crystal	symmetry	functional	result
orthorhombic Ag10YSr	Pmmm, No. 47	DFT-r2SCAN	average volume of strontium atoms by Bader partitioning 20.2 Å^3; average volume of yttrium atoms by Bader partitioning 18.5 Å^3; average volume of silver atoms by Bader partitioning 21.3 Å^3
Ca5Po4Se	Immm	r2SCAN+rVV10	average volume of calcium atoms by Bader partitioning 15.1 Å^3; average volume of polonium atoms by Bader partitioning 52.0 Å^3; average volume of selenium atoms by Bader partitioning 42.8 Å^3
tetragonal AuNi2Ta	I-4m2, No. 119	DFT-r2SCAN	average volume of tantalum atoms by Bader partitioning 12.9 Å^3; average volume of nickel atoms by Bader partitioning 11.9 Å^3; average volume of gold atoms by Bader partitioning 18.2 Å^3
monoclinic Ga3PtSr3	C2/m, No. 12	DFT-r2SCAN	average volume of strontium atoms by Bader partitioning 21.7 Å^3; average volume of platinum atoms by Bader partitioning 31.4 Å^3; average volume of gallium atoms by Bader partitioning 31.7 Å^3
trigonal LaSrTlBr6	P-31c, No. 163	r2SCAN+rVV10	average volume of thallium atoms by Bader partitioning 33.7 Å^3; average volume of strontium atoms by Bader partitioning 19.6 Å^3; average volume of lanthanum atoms by Bader partitioning 21.8 Å^3; average volume of bromine atoms by Bader partitioning 44.2 Å^3
monoclinic WTa3	P2/m, No. 10	DFT-r2SCAN	average volume of tantalum atoms by Bader partitioning 16.7 Å^3; average volume of tungsten atoms by Bader partitioning 19.6 Å^3
orthorhombic BeRbPO4	Pna2_1, No. 33	DFT-r2SCAN	average volume of rubidium atoms by Bader partitioning 25.2 Å^3; average volume of beryllium atoms by Bader partitioning 1.4 Å^3; average volume of phosphorus atoms by Bader partitioning 2.7 Å^3; average volume of oxygen atoms by Bader partitioning 15.7 Å^3
orthorhombic TiBa2As2	Ibam, No. 72	r2SCAN+rVV10	average volume of barium atoms by Bader partitioning 30.4 Å^3; average volume of titanium atoms by Bader partitioning 12.6 Å^3; average volume of arsenic atoms by Bader partitioning 39.3 Å^3
FeSO3	R-3	r2SCAN+U	average volume of iron atoms by Bader partitioning 10.0 Å^3; average volume of sulfur atoms by Bader partitioning 12.1 Å^3; average volume of oxygen atoms by Bader partitioning 13.1 Å^3
orthorhombic Pt6Pd5Fe	Immm, No. 71	DFT-r2SCAN	average volume of iron atoms by Bader partitioning 9.7 Å^3; average volume of palladium atoms by Bader partitioning 14.0 Å^3; average volume of platinum atoms by Bader partitioning 16.5 Å^3
Sc2Ta4Al3C3	C2/c	DFT-r2SCAN	average volume of scandium atoms by Bader partitioning 11.1 Å^3; average volume of tantalum atoms by Bader partitioning 15.5 Å^3; average volume of aluminum atoms by Bader partitioning 20.2 Å^3; average volume of carbon atoms by Bader partitioning 12.4 Å^3
hexagonal NbTaNa2Se4	P-6m2, No. 187	DFT-r2SCAN	average volume of sodium atoms by Bader partitioning 9.1 Å^3; average volume of tantalum atoms by Bader partitioning 15.2 Å^3; average volume of niobium atoms by Bader partitioning 15.0 Å^3; average volume of selenium atoms by Bader partitioning 28.5 Å^3